Simulation summary

When Zr_{Sc} (13-fold site) in Sc₃CoAu₂ [P4/mmm] (1-in-12 replacement) is calculated with PBEsol (remark: doubtful), the total spin magnetic moment of the cell is 1.87 μB.